| Crystal | Space group | Method | Formation energy [eV/atom] |
|---|---|---|---|
| orthorhombic TlAgS₃ | Pnma | r2SCAN+rVV10 | -0.1 |